With DFT-PBEsol, we obtain for ordered Sc<sub>0.4</sub>In<sub>0.2</sub>Al<sub>0.4</sub>N (#2) a formation enthalpy of -1.24 eV per atom.
With MS0, we obtain for Cu2GeS3 (Cm) (Cm order) (remark: doubtful: it includes the strain energy of another functional's geometry) a relative energy E<sub>rel</sub> (reference: Imm2 ordering) of 90.08 meV atom⁻¹.